PBEsol ΔSCF on r2SCAN geometries run on wurtzite AlN, Si_Al-Ga_Al pair, charge -1, atom: Si with 4 N at 1.68 to 1.80 Å, part of the defect (remark: such values missed their lab check; the frozen core may make Si's shifts 10 to 20% too large) finished: Si 2p core-level shift with respect to Si_Al in the +1 charge state = -1.34 eV
HSE06 ΔSCF run on coherent epitaxial Si₀.₅Ge₀.₅ film on Si(001), Si atom (bonded to 1 H at 1.71 Å and 4 Si at 2.33 to 2.53 Å; bonded to the added H; 6.3 Å into the Si from the interface) at interstitial H (charge -1; 7.3 Å into the Si from the interface) in a stack (remark: atoms' shifts narrowly missed their lab check; one small model of the interface; the frozen core made Si's shifts 12% too large in test molecules) finished: defect-induced shift in the Si 2p binding energy of the same atom = -0.43 eV
PBEsol ΔSCF on r2SCAN geometries run on diamond cubic Si, Ga_Si-B_Si pair, charge 0, atom: Si with 3 Si at 2.34 to 2.37 Å and 1 Ga at 2.41 Å, 2.4 Å from the defect (remark: such values missed their lab check; the ground state's spin is unsure; HSE06 may give another structure; one k-point can split like atoms by about 0.3 eV; the frozen core may make Si's shifts 10 to 20% too large; less sure, as charge may have moved towards the hole) finished: Si 2p core-level shift relative to the perfect crystal = -0.49 eV
PBEsol ΔSCF on HSE06 geometries run on SiO2 on Si0.5Ge0.5(001) strained to Si, Si atom (bonded to 1 H at 1.62 Å, 2 Si at 2.33 to 2.34 Å and 2 Ge at 2.37 to 2.58 Å; bonded to the added H; 8.9 Å into the Si0.5Ge0.5 from the interface) at interstitial H (charge -1; 7.9 Å into the Si0.5Ge0.5 from the interface) in a stack (remark: atoms' shifts narrowly missed their lab check; one small model of the interface; the alloy is an ordered stand-in; the frozen core made Si's shifts 12% too large in test molecules) finished: Si 2p XPS peak shift towards higher binding energy from the mean peak position inside defect-free Si₀.₅Ge₀.₅ = -0.41 eV, initial-state term of the Si 2p XPS chemical shift, measured from the mean peak position within the Si₀.₅Ge₀.₅ layer of the defect-free model = -0.46 eV, core-hole screening term in the silicon 2p photoemission shift from the mean line inside the Si₀.₅Ge₀.₅ before the defect is introduced = 0.05 eV
HSE06 ΔSCF run on SiO2 on Si(001), Si atom (bonded to 3 O at 1.64 to 1.69 Å and 1 S at 2.00 Å; bonded to the added S; 3.1 Å into the amorphous SiO2 from the interface) at a Si dangling bond (backed by three O) with added S (charge -1; 2.9 Å into the amorphous SiO2 from the interface) in a stack (remark: atoms' shifts narrowly missed their lab check; one small model of the interface; the frozen core made Si's shifts 12% too large in test molecules; includes this model's interface dipole) finished: Si 2p CLS vs. the average BE inside defect-free Si = 1.78 eV
PBEsol ΔSCF on HSE06 geometries run on ZrO2/SiO2 on Si(001), Si atom (bonded to 1 H at 1.48 Å, 2 O at 1.62 to 1.63 Å and 1 Si at 2.38 Å; bonded to the added H; 0.2 Å into the amorphous SiO2 from the Si/SiO2 interface at the channel's upper face) at interstitial H (charge 0; spin moment 1 μB; 1.3 Å into the amorphous SiO2 from the Si/SiO2 interface at the channel's upper face) in a stack (remark: atoms' shifts narrowly missed their lab check; one small model of the interface; the mean of any spin-split line; the frozen core made Si's shifts 12% too large in test molecules; includes this model's interface dipole) finished: Si 2p CLS vs. the average BE inside defect-free Si = 1.72 eV
PBEsol ΔSCF on r2SCAN geometries run on amorphous SiO₂ sandwiched between Ru(0001) electrodes with 1.1 additional O atoms/nm², added Si atom (bonded to 9 Ru at 2.48 to 2.82 Å; in the electrode's outer plane) at Si on Ru's site (in the electrode's outer plane) in a stack (remark: atoms' shifts narrowly missed their lab check; one small model of the interface; the shift's zero is unsure by a few tenths of an eV; the frozen core made Si's shifts 12% too large in test molecules) finished: Si 2p BE shift (reference: mean peak position in defect-free amorphous SiO₂, 3–5.5 Å from the metal) = -3.52 eV, Si 2p core-level shift in the initial-state approximation, referenced to the average over sites 3–5.5 Å from the metal in defect-free a-SiO₂ = -0.96 eV, final-state component of the Si 2p CLS vs. the mean line in defect-free a-SiO₂ at 3–5.5 Å from the metal = -2.56 eV
PBEsol ΔSCF on HSE06 geometries run on SiO₂ on the Si₃N₄ substrate, Si atom (bonded to 3 O at 1.63 to 1.65 Å and 1 N at 1.71 Å; 0.0 Å from the defect's centre; 1.0 Å into the amorphous Si3N4 from the interface) at a regular Si atom (as a self-trapping site) (charge -2; 1.0 Å into the amorphous Si3N4 from the interface) in a stack (remark: atoms' shifts narrowly missed their lab check; one small model of the interface; a lower structure may be missing; the frozen core made Si's shifts 12% too large in test molecules) finished: defect-induced shift in the Si 2p binding energy of the same atom = -1.20 eV, Si 2p ΔBE, initial-state part (with defect minus without, same atom) = -1.15 eV, final-state relaxation contribution to the Si 2p BE shift vs. the same atom with no defect = -0.05 eV
HSE06 ΔSCF run on 4H-SiC(112̄0) surface covered with nitrided SiO₂, Si atom (bonded to 1 N at 1.78 Å and 3 C at 1.86 to 1.91 Å; 4.7 Å from the defect's centre; 2.2 Å into the 4H-SiC from the interface) at interstitial H (charge -1; 6.8 Å into the 4H-SiC from the interface) in a stack (remark: atoms' shifts narrowly missed their lab check; one small model of the interface; the frozen core made Si's shifts 12% too large in test molecules) finished: ΔEB(Si 2p) relative to the mean EB inside the 4H-SiC without the defect = 0.00 eV
r2SCAN ΔSCF on HSE06+D3(BJ) geometries run on amorphous SiO₂ on single-layer MoS₂, Si atom (bonded to 3 O at 1.59 to 1.60 Å and 1 S at 2.33 Å; 2.6 Å from the defect's centre; 1.4 Å into the amorphous SiO2 from the interface) at an O vacancy (charge +2; 1.8 Å into the amorphous SiO2 from the interface) in a stack (remark: atoms' shifts narrowly missed their lab check; one small model of the interface; includes a wider rearrangement of the stack; the frozen core made Si's shifts 12% too large in test molecules) finished: defect-induced shift in the Si 2p binding energy of the same atom = 0.91 eV
HSE06 ΔSCF on r2SCAN geometries run on 4H-SiC (P63mc), Mg on Si's site next to interstitial C, 4H polytype, charge -2, on the Si site with 4 C at 1.88 to 1.89 Å and the C site with 4 Si at 1.88 to 1.90 Å, atom: Si with 5 C at 1.85 to 1.94 Å, 1.9 Å from the defect (remark: such values missed their lab check; the frozen core may make Si's shifts 10 to 20% too large) finished: ΔEB(Si 2p) relative to the same site in the perfect lattice = -1.10 eV, Si 2p BE shift referenced to the mean over Si sites in the pristine host = -1.08 eV
r2SCAN ΔSCF on HSE06 geometries run on a-SiO₂-coated a-InGaZnO₄, Si atom (bonded to 4 O at 1.59 to 1.65 Å; 2.5 Å from the defect's centre; 2.6 Å into the amorphous SiO2 from the interface) at interstitial O (charge 0; 1.6 Å into the amorphous SiO2 from the interface) in a stack (remark: atoms' shifts narrowly missed their lab check; one small model of the interface; the frozen core made Si's shifts 12% too large in test molecules) finished: defect-induced shift in the Si 2p binding energy of the same atom = -0.30 eV
HSE06 ΔSCF on r2SCAN geometries run on monoclinic ZrO₂, Si_Zr-Ge_Zr pair, charge 0, atom: Si with 4 O at 1.65 to 1.71 Å, part of the defect (remark: such values missed their lab check; the frozen core may make Si's shifts 10 to 20% too large) finished: Si 2p core-level shift with respect to Si_Zr in the 0 charge state = -0.22 eV
HSE06 ΔSCF run on SiO₂/Si₀.₇₅Ge₀.₂₅(001) stack with the Si₀.₇₅Ge₀.₂₅ coherently strained to silicon, Si atom (bonded to 3 Si at 2.34 to 2.35 Å and 1 Ge at 2.41 Å; 2.4 Å from the defect's centre; 7.5 Å into the Si0.75Ge0.25 from the interface) at interstitial H (charge -1; 8.7 Å into the Si0.75Ge0.25 from the interface) in a stack (remark: atoms' shifts narrowly missed their lab check; one small model of the interface; the alloy is an ordered stand-in; the frozen core made Si's shifts 12% too large in test molecules) finished: Si 2p XPS peak shift towards higher binding energy from the mean peak position inside defect-free Si₀.₇₅Ge₀.₂₅ = -0.40 eV
HSE06 ΔSCF run on SiO₂/GaN(11̄00), Si atom (bonded to 3 O at 1.59 to 1.71 Å and 1 N at 1.73 Å; 3.1 Å from the defect's centre; 0.9 Å into the amorphous SiO2 from the interface) at a Ga dangling bond (backed by three N) with added H (charge +2; 0.3 Å into the amorphous SiO2 from the interface) in a stack (remark: atoms' shifts narrowly missed their lab check; one small model of the interface; the passivant doesn't stay bonded at the defect; a bond of the stack has broken; the defect has rebonded away from its first site; the frozen core made Si's shifts 12% too large in test molecules) finished: defect-induced shift in the Si 2p binding energy of the same atom = 2.05 eV
PBEsol ΔSCF on HSE06 geometries run on coherent epitaxial Si₀.₇₅Ge₀.₂₅ film on Si(001), Si atom (bonded to 3 Si at 2.34 to 2.43 Å; 2.1 Å from the defect's centre; 7.6 Å into the Si0.75Ge0.25 from the other interface) at a Si vacancy (charge -2; 7.6 Å into the Si0.75Ge0.25 from the interface) in a stack (remark: atoms' shifts narrowly missed their lab check; one small model of the interface; the frozen core made Si's shifts 12% too large in test molecules) finished: defect-induced shift in the Si 2p binding energy of the same atom = -0.74 eV, Si 2p ΔBE, initial-state part (with defect minus without, same atom) = -0.54 eV, final-state relaxation contribution to the Si 2p BE shift vs. the same atom with no defect = -0.20 eV
r2SCAN ΔSCF on HSE06 geometries run on (001)Si/Si₄O₅N₂ structure, Si atom (bonded to 4 Si at 2.36 to 2.39 Å; 2.7 Å from the defect's centre; 4.8 Å into the Si from the interface) at interstitial H (charge -1; 7.4 Å into the Si from the interface) in a stack (remark: atoms' shifts narrowly missed their lab check; one small model of the interface; the frozen core made Si's shifts 12% too large in test molecules) finished: defect-induced shift in the Si 2p binding energy of the same atom = -0.62 eV
r2SCAN ΔSCF run on amorphous SiO₂ film with TiN(001) top and bottom electrodes and 1.7 × 10¹⁴ cm⁻² of extra oxygen, Si atom (bonded to 4 O at 1.58 to 1.69 Å; bonded to the added O; 2.8 Å into the amorphous SiO2 from the electrode's outer plane) at interstitial O (1.8 Å into the amorphous SiO2 from the electrode's outer plane) in a stack (remark: atoms' shifts narrowly missed their lab check; one small model of the interface; the shift's zero is unsure by a few tenths of an eV; the frozen core made Si's shifts 12% too large in test molecules) finished: Si 2p BE shift (reference: mean peak position in defect-free amorphous SiO₂, 3–5.5 Å from the metal) = -0.64 eV
HSE06 ΔSCF run on orthorhombic Hf0.5Zr0.5O2(100) on amorphous SiO2, Si atom (bonded to 3 O at 1.62 to 2.17 Å and 1 H at 1.64 Å; bonded to the added H; 0.2 Å into the amorphous SiO2 from the interface) at an O vacancy with added 2 H (charge -2; 0.1 Å into the amorphous SiO2 from the interface) in a stack (remark: atoms' shifts narrowly missed their lab check; one small model of the interface; the alloy is an ordered stand-in; the frozen core made Si's shifts 12% too large in test molecules) finished: defect-induced shift in the Si 2p binding energy of the same atom = -2.40 eV
PBEsol ΔSCF on HSE06 geometries run on HfO₂/SiO₂/Si₀.₇₅Ge₀.₂₅(001) (channel strained to Si), Si atom (bonded to 1 P at 2.33 Å, 2 Si at 2.37 to 2.39 Å and 1 Ge at 2.41 Å; bonded to the added P; 4.5 Å into the Si0.75Ge0.25 from the Si0.75Ge0.25/SiO2 interface at the channel's upper face) at P on Si's site with added H (charge 0; 1.9 Å into the Si0.75Ge0.25 from the Si0.75Ge0.25/SiO2 interface at the channel's upper face) in a stack (remark: atoms' shifts narrowly missed their lab check; one small model of the interface; the alloy is an ordered stand-in; the frozen core made Si's shifts 12% too large in test molecules) finished: Si 2p XPS peak shift towards higher binding energy from the mean peak position inside defect-free Si₀.₇₅Ge₀.₂₅ = 0.60 eV, initial-state term of the Si 2p XPS chemical shift, measured from the mean peak position within the Si₀.₇₅Ge₀.₂₅ layer of the defect-free model = 0.61 eV, core-hole screening term in the silicon 2p photoemission shift from the mean line inside the Si₀.₇₅Ge₀.₂₅ before the defect is introduced = -0.01 eV
r2SCAN ΔSCF on HSE06 geometries run on HfO₂/SiO₂ bilayer on (001) silicon, Si atom (bonded to 1 O at 1.62 Å and 3 Si at 2.33 to 2.35 Å; bonded to the added O; 2.8 Å into the Si from the Si/SiO2 interface at the channel's upper face) at interstitial O (charge 0; 3.5 Å into the Si from the Si/SiO2 interface at the channel's upper face) in a stack (remark: atoms' shifts narrowly missed their lab check; one small model of the interface; the frozen core made Si's shifts 12% too large in test molecules) finished: Si 2p CLS vs. the average BE inside defect-free Si = 0.81 eV
r2SCAN ΔSCF run on rhombohedral LaAlO₃ (R3̄c), Si_Al-Ca_La pair, charge 0, atom: Si with 6 O at 1.79 to 1.83 Å, part of the defect (remark: such values missed their lab check; the frozen core may make Si's shifts 10 to 20% too large) finished: Si 2p core-level shift with respect to Si_Al in the +1 charge state = -0.12 eV, initial-state term of ΔEB(Si 2p) (reference: Si on the Al site, defect charge +1) = -0.13 eV, core-hole screening contribution to the Si 2p binding-energy shift with respect to substitutional Si_Al with charge +1 = 0.01 eV
r2SCAN ΔSCF run on beta-Si3N4 (P63/m), Hf on Si's site next to a vacancy of N, charge +3, on the N site with 3 Si at 1.73 Å, atom: Si with 3 N at 1.67 to 1.70 Å, 2.7 Å from the defect (remark: such values missed their lab check; the frozen core may make Si's shifts 10 to 20% too large) finished: Si 2p core-level shift relative to the perfect crystal = 2.18 eV, initial-state term of ΔEB(Si 2p) (defective minus perfect crystal) = 2.46 eV, core-hole screening component of the silicon 2p XPS chemical shift vs. the defect-free crystal = -0.28 eV
PBEsol ΔSCF on HSE06 geometries run on monoclinic HfO2(001) on amorphous SiO2, Si atom (bonded to 3 O at 1.62 to 1.64 Å and 1 Si at 2.32 Å; 1.4 Å from the defect's centre; 6.7 Å into the amorphous SiO2 from the other interface) at an O vacancy (charge 0; 6.2 Å into the amorphous SiO2 from the interface) in a stack (remark: atoms' shifts narrowly missed their lab check; one small model of the interface; the frozen core made Si's shifts 12% too large in test molecules) finished: Si 2p core-electron binding energy shift (ΔCEBE), zeroed at the interior average of the amorphous SiO₂ film without the defect = -1.01 eV, initial-state component of the Si 2p binding-energy shift, referenced to the average peak position inside the pristine a-SiO₂ = -0.58 eV, total minus initial-state Si 2p BE shift, both measured from the mean line inside the amorphous SiO₂ with the defect absent = -0.43 eV